Calculated properties

compound	symmetry	system	method	remark	result
AlGaS3	Cc, #9	+0.5% axial strain in the [001] direction	r2SCAN meta-GGA	-	strain energy per atom 0.141 meV atom⁻¹; uniaxial stress (tension positive) 0.423 GPa
ordered Mg0.25Cd0.75O	P-43m, #215	+1.5% axial strain in the [110] direction	DFT-LDA	-	strain energy per atom 0.593 meV atom⁻¹; uniaxial stress (tension positive) 0.893 GPa
CdHg4SeTe4	R3m, #160	ε_biax = +1.5% in the (11-20) plane	DFT (PBEsol)	-	strain energy per atom 3.003 meV atom⁻¹; mean in-plane stress (negative in compression) 0.975 GPa
3C-aluminum nitride	-	-0.75% axial strain in the [111] direction	DFT-LDA	-	strain energy per atom 0.840 meV atom⁻¹; uniaxial stress (tension positive) -3.250 GPa
β-Cu3Ti	-	-0.5% axial strain in the [100] direction	PET-OMAD-S (machine-learned potential)	-	strain energy per atom 0.237 meV atom⁻¹; uniaxial stress (tension positive) -1.193 GPa
PbTe (lead(II) telluride)	P63/mmc, #194	+0.8% axial strain in the [11-20] direction	DFT (PBEsol)	-	strain energy per atom 0.234 meV atom⁻¹; uniaxial stress (tension positive) 0.274 GPa
anti-K2NiF4-type Bi2Ca4O	-	strained +4.5% in shear between [100] and [001]	PBEsol+D3(BJ)	-	strain energy per atom 3.661 meV atom⁻¹; shear stress 1.055 GPa
HfSnS4	P-3m1	+1.5% biaxial strain in the (0001) plane, other dimensions held	vdW-DF-cx	-	strain energy per atom 5.044 meV atom⁻¹; mean in-plane stress (negative in compression) 2.354 GPa
ZnS (zinc(II) sulfide)	P3m1, #156	ε_biax = -1% in the (10-10) plane	DFT (PBEsol)	-	strain energy per atom 1.680 meV atom⁻¹; mean in-plane stress (negative in compression) -1.411 GPa
L12 Fe3Pt	-	ε_biax = -3% in the (111) plane	MACE-MPA-0 (machine-learned potential)	-	strain energy per atom 26.21 meV atom⁻¹; mean in-plane stress (negative in compression) -11.66 GPa
BiLu2O6Sb	R3, #146	ε_biax = -0.5% in the (0001) plane	MS-B86bl	-	strain energy per atom 0.568 meV atom⁻¹; mean in-plane stress (negative in compression) -0.579 GPa
Br6MgSn	R-3, #148	ε_biax = +3% in the (0001) plane	r2SCAN+D3(BJ)	-	strain energy per atom 6.348 meV atom⁻¹; mean in-plane stress (negative in compression) 1.100 GPa
Ti3Co	Immm	+1.5% shear strain between [100] and [001]	MEAM (force field)	doubtful: it relaxed to a cell whose proportions differ from the given one's by over 8%	strain energy per atom 0.762 meV atom⁻¹; shear stress 1.079 GPa
B8 barium monoxide	-	ε_biax = -2% in the (11-20) plane	DFT (PBEsol)	-	strain energy per atom 6.535 meV atom⁻¹; mean in-plane stress (negative in compression) -2.616 GPa
ordered Sc0.5In0.5N	R3m, #160	ε_biax = -1.5% in the (0001) plane	DFT-LDA	-	strain energy per atom 5.844 meV atom⁻¹; mean in-plane stress (negative in compression) -4.345 GPa
AlAs2Ga3P2	P3m1, #156	+2.4% axial strain in the [1-100] direction	optB88-vdW	-	strain energy per atom 4.515 meV atom⁻¹; uniaxial stress (tension positive) 2.789 GPa
AsCoZr	F-43m, #216	ε_biax = -2.4% in the (001) plane	r2SCAN-L	-	strain energy per atom 20.05 meV atom⁻¹; mean in-plane stress (negative in compression) -8.090 GPa
GeNiTi	Pnma, #62	ε_biax = +0.75% in the (001) plane	AM05	-	strain energy per atom 1.385 meV atom⁻¹; mean in-plane stress (negative in compression) 2.215 GPa
FeNiPt2	P4/mmm, #123	-2.25% axial strain in the [001] direction	MACE-MPA-0 (machine-learned potential)	-	strain energy per atom 2.507 meV atom⁻¹; uniaxial stress (tension positive) -2.871 GPa
NbRu2Al	Fm-3m	+1.5% uniaxial strain along [111]	HISS	-	strain energy per atom 4.027 meV atom⁻¹; uniaxial stress (tension positive) 5.953 GPa
Rb2ZrCl2Br4	C2/m	-2% uniaxial strain along [010]	r2SCAN meta-GGA	-	strain energy per atom 1.168 meV atom⁻¹; uniaxial stress (tension positive) -0.592 GPa
AlCaPdSi2	I-4m2, #119	+3.6% (100) biaxial strain, out-of-plane dimension fixed	SevenNet-l3i5 (machine-learned potential)	-	strain energy per atom 28.84 meV atom⁻¹; mean in-plane stress (negative in compression) 6.545 GPa
NiPt	R-3m, #166	ε_biax = +0.75% in the (10-10) plane	EAM (force field)	-	strain energy per atom 1.146 meV atom⁻¹; mean in-plane stress (negative in compression) 1.921 GPa
AlGa3N3P	Pm, #6	+1.6% [100] uniaxial strain, lateral dimensions fixed	r2SCAN meta-GGA	-	strain energy per atom 3.366 meV atom⁻¹; uniaxial stress (tension positive) 5.103 GPa